Crystal & Case & Functional & Core-level Cu 2p3/2 binding energy (from the Fermi level, calibrated to one measured line) [eV] & Core-level Cu 2p3/2 binding-energy shift (relative to the substrate's own line) [eV] \\
\hline
clean (111) surface of copper & surface Cu atom (bonded to 9 Cu, and to Br of the adsorbate; level with the adsorbate-free surface's top heavy atom; one of 3 alike) beside adsorbed atomic Br, adsorbed at a surface density of 1.14 × 10¹⁴ per cm² & RPBE ΔSCF on r²SCAN+rVV10 geometries & 932.61 & -0.20 \\